Simulation summary

When an In atom (bonded to 6 O; 3.26 Å from the defect) at interstitial H (charge -1; as H on metal; nearest metals Zn at 1.7 Å, In at 1.8 Å, In at 3.1 Å, Zn at 3.1 Å and In at 3.3 Å) in amorphous indium zinc oxide with an atomic In:Zn ratio of 1:1 is calculated with HSE06 on r²SCAN geometries (remark: such values missed their lab check, which had only other elements; a learned potential made the glass; usually not the lowest form at this charge; includes a lasting rearrangement of the glass), the indium-115 quadrupolar coupling C_Q is -191 MHz.

When an In atom (bonded to 5 O; to 6 O without the defect; 3.44 Å from the defect) at interstitial H (charge -1; as H on metal; nearest metals In at 1.8 Å, In at 1.8 Å, Ga at 2.7 Å, Ga at 3.1 Å and In at 3.2 Å) in amorphous InGaZnO4 is calculated with HSE06 on r²SCAN geometries (remark: such values missed their lab check, which had only other elements; a learned potential made the glass; usually not the lowest form at this charge), the indium-115 quadrupolar coupling C_Q is 148 MHz.

We ran r2SCAN meta-GGA on an In atom (bonded to 6 O; 3.97 Å from the defect) at an O vacancy holding one H (charge +1; as H on metal; the missing O was bonded to 1 Ga and 2 Zn; nearest metals Ga at 1.9 Å, Zn at 2.0 Å, Zn at 2.3 Å, In at 3.0 Å and Ga at 3.4 Å) in amorphous In-Ga-Zn oxide (In:Ga:Zn = 5:1:3) (remark: such values missed their lab check, which had only other elements; a learned potential made the glass) and found that its indium-115 quadrupolar coupling C_Q is -139 MHz and its electric field gradient asymmetry parameter is 0.69.

When an In atom (bonded to 6 O at 2.05 to 2.26 Å) in a-In–Ga–Zn–O with cation ratio In:Ga:Zn = 4:2:3 (sample 2, generated by quenching, no defect introduced) is calculated with HSE06 on r²SCAN geometries (remark: such values missed their lab check, which had only other elements; a learned potential made the glass), the indium-115 quadrupolar coupling C_Q is -129 MHz.

When an In atom (bonded to 5 O; to 6 O without the defect; 3.27 Å from the defect) at an O vacancy holding two H (charge +2; as one H on metal and a hydroxyl; the missing O was bonded to 2 In and 1 Ga; nearest metals Ga at 1.7 Å, In at 2.1 Å, Zn at 3.2 Å, In at 3.3 Å and Zn at 3.4 Å) in a-In–Ga–Zn–O with cation ratio In:Ga:Zn = 5:1:6 is calculated with HSE06 on r²SCAN geometries (remark: such values missed their lab check, which had only other elements; a learned potential made the glass), the indium-115 quadrupolar coupling C_Q is -362 MHz.

We ran r2SCAN meta-GGA on an In atom (bonded to 5 O and 1 H; to 6 O without the defect; 1.99 Å from the defect) at an O vacancy holding two H (charge 0; as two H on metals; the missing O was bonded to 1 In and 3 Zn; nearest metals Zn at 1.9 Å, Zn at 2.1 Å, Zn at 2.2 Å, In at 2.3 Å and Zn at 3.0 Å) in amorphous In-Zn oxide (In:Zn = 1:3) (remark: such values missed their lab check, which had only other elements; a learned potential made the glass) and found that its indium-115 quadrupolar coupling C_Q is -149 MHz and its electric field gradient asymmetry parameter is 0.36.

We ran r2SCAN meta-GGA on an In atom (bonded to 6 O; 2.96 Å from the defect) at interstitial H (charge +1; as a hydroxyl; nearest metals Ga at 2.3 Å, In at 2.6 Å, In at 2.8 Å, In at 3.0 Å and In at 3.0 Å) in amorphous indium gallium oxide with an atomic In:Ga ratio of 3:1 (remark: such values missed their lab check, which had only other elements; a learned potential made the glass) and found that its indium-115 quadrupolar coupling C_Q is 259 MHz and its electric field gradient asymmetry parameter is 0.48.

We ran r2SCAN meta-GGA on an In atom (bonded to 5 O at 2.06 to 2.22 Å) in a-In–Ga–Zn–O with cation ratio In:Ga:Zn = 2:1:1 (sample 7, generated by quenching, no defect introduced) (remark: such values missed their lab check, which had only other elements; a learned potential made the glass) and found that its indium-115 quadrupolar coupling C_Q is -160 MHz and its electric field gradient asymmetry parameter is 0.58.

We ran HSE06 on r²SCAN geometries on an In atom (bonded to 5 O; 3.96 Å from the defect) at interstitial H (charge -1; as H on metal; nearest metals Zn at 1.8 Å, In at 2.0 Å, In at 2.1 Å, Zn at 3.2 Å and In at 3.3 Å) in a-In–Ga–Zn–O with cation ratio In:Ga:Zn = 10:1:1 (remark: such values missed their lab check, which had only other elements; a learned potential made the glass; usually not the lowest form at this charge) and found that its indium-115 quadrupolar coupling C_Q is 247 MHz.

When an In atom (bonded to 5 O at 2.04 to 2.26 Å) in a-In–Ga–Zn–O with cation ratio In:Ga:Zn = 3:1:2 (sample 6, generated by quenching, no defect introduced) is calculated with LAK on r²SCAN geometries (remark: such values missed their lab check, which had only other elements; a learned potential made the glass), the indium-115 quadrupolar coupling C_Q is 161 MHz.

When an In atom (bonded to 5 O; 3.79 Å from the defect) at an O vacancy holding one H (charge +1; as H on metal; the missing O was bonded to 1 Ga and 2 Zn; nearest metals Zn at 1.7 Å, Zn at 1.8 Å, Ga at 2.6 Å, Zn at 3.1 Å and Ga at 3.2 Å) in a-In–Ga–Zn–O with cation ratio In:Ga:Zn = 1:1:2 is calculated with r2SCAN meta-GGA (remark: such values missed their lab check, which had only other elements; a learned potential made the glass), the indium-115 quadrupolar coupling C_Q is -300 MHz and the electric field gradient asymmetry parameter is 0.34.

We ran r2SCAN meta-GGA on an In atom (bonded to 5 O; 3.14 Å from the defect) at interstitial H (charge +1; as a hydroxyl; nearest metals Ga at 2.5 Å, Zn at 2.6 Å, In at 2.7 Å, In at 2.9 Å and In at 3.1 Å) in a-In–Ga–Zn–O with cation ratio In:Ga:Zn = 3:1:1 (remark: such values missed their lab check, which had only other elements; a learned potential made the glass) and found that its indium-115 quadrupolar coupling C_Q is 202 MHz and its electric field gradient asymmetry parameter is 0.34.

We ran LAK on r²SCAN geometries on an In atom (bonded to 5 O at 2.13 to 2.18 Å) in amorphous In-Ga-Zn oxide (In:Ga:Zn = 2:1:3) (defect-free, quenched sample 1) (remark: such values missed their lab check, which had only other elements; a learned potential made the glass) and found that its indium-115 quadrupolar coupling C_Q is 174 MHz.

When an In atom (bonded to 6 O at 2.10 to 2.42 Å) in amorphous indium gallium oxide with an atomic In:Ga ratio of 2:1 (sample 1, generated by quenching, no defect introduced) is calculated with r²SCAN with semicore states (remark: such values missed their lab check, which had only other elements; a learned potential made the glass), the indium-115 quadrupolar coupling C_Q is 262 MHz.

We ran HSE06 on r²SCAN geometries on an In atom (bonded to 6 O at 2.10 to 2.22 Å) in a-In–Ga–Zn–O with cation ratio In:Ga:Zn = 1:2:1 (sample 3, generated by quenching, no defect introduced) (remark: such values missed their lab check, which had only other elements; a learned potential made the glass) and found that its indium-115 quadrupolar coupling C_Q is -163 MHz.

We ran HSE06 on r²SCAN geometries on an In atom (bonded to 6 O; 2.69 Å from the defect) at interstitial H (charge +1; as a hydroxyl; nearest metals In at 2.4 Å, In at 2.6 Å, In at 2.7 Å, Zn at 2.7 Å and In at 3.1 Å) in a-In–Ga–Zn–O with cation ratio In:Ga:Zn = 4:1:1 (remark: such values missed their lab check, which had only other elements; a learned potential made the glass) and found that its indium-115 quadrupolar coupling C_Q is 330 MHz.

When an In atom (bonded to 5 O at 2.04 to 2.28 Å) in amorphous In-Ga-Zn oxide (In:Ga:Zn = 2:2:1) (defect-free, quenched sample 2) is calculated with HSE06 on r²SCAN geometries (remark: such values missed their lab check, which had only other elements; a learned potential made the glass), the indium-115 quadrupolar coupling C_Q is -169 MHz.